[ωB97M-V//ωB97X-D3(BJ)] gaseous TaCl3, name: tantalum trichloride (remark: a ground state's spin is unsure; spin-contaminated): Ta 5d share of the orbital emptied by vertical ionization = 71 %, Ta 6s share of the orbital emptied by vertical ionization = 24 %, root-mean-square radius of the orbital emptied by vertical ionization = 1.5 Å
[ωB97M-V//ωB97X-D3(BJ)] gaseous TaBr4, name: tantalum tetrabromide: Ta 5d share of the orbital emptied by vertical ionization = 65 %, Br 4p share of the orbital emptied by vertical ionization = 28 %, share of the orbital emptied by vertical ionization that lies outside the free atoms' occupied shells = 5 %, root-mean-square radius of the orbital emptied by vertical ionization = 1.8 Å
[ωB97M-V//ωB97X-D3(BJ)] gaseous TaOCl2, name: dichlorooxotantalum: Ta 5d share of the orbital emptied by vertical ionization = 66 %, Ta 6s share of the orbital emptied by vertical ionization = 28 %, root-mean-square radius of the orbital emptied by vertical ionization = 1.4 Å
[ωB97M-V//ωB97X-D3(BJ)] gaseous TaMe3, name: trimethyltantalum (remark: a ground state's spin is unsure; spin-contaminated): Ta 5d share of the orbital emptied by vertical ionization = 73 %, Ta 6s share of the orbital emptied by vertical ionization = 22 %, root-mean-square radius of the orbital emptied by vertical ionization = 1.6 Å
[ωB97M-V//ωB97X-D3(BJ)] gaseous TaCl(OH), name: chloro(hydroxo)tantalum (remark: a ground state's spin is unsure): Ta 5d share of the orbital emptied by vertical ionization = 97 %, root-mean-square radius of the orbital emptied by vertical ionization = 1.3 Å
[ωB97M-V//ωB97X-D3(BJ)] gaseous TaCl2Br2, name: dibromodichlorotantalum: Ta 5d share of the orbital emptied by vertical ionization = 65 %, Br 4p share of the orbital emptied by vertical ionization = 15 %, Cl 3p share of the orbital emptied by vertical ionization = 13 %, share of the orbital emptied by vertical ionization that lies outside the free atoms' occupied shells = 6 %, root-mean-square radius of the orbital emptied by vertical ionization = 1.7 Å
[ωB97M-V//ωB97X-D3(BJ)] gaseous Ta(O)H, name: hydridooxotantalum (remark: a ground state's spin is unsure): Ta 5d share of the orbital emptied by vertical ionization = 95 %, share of the orbital emptied by vertical ionization that lies outside the free atoms' occupied shells = 4 %, root-mean-square radius of the orbital emptied by vertical ionization = 1.3 Å
[ωB97M-V//ωB97X-D3(BJ)] gaseous Ta(NtBu), name: (tert-butylimido)tantalum (remark: spin-contaminated): Ta 5d share of the orbital emptied by vertical ionization = 82 %, Ta 6s share of the orbital emptied by vertical ionization = 16 %, root-mean-square radius of the orbital emptied by vertical ionization = 1.4 Å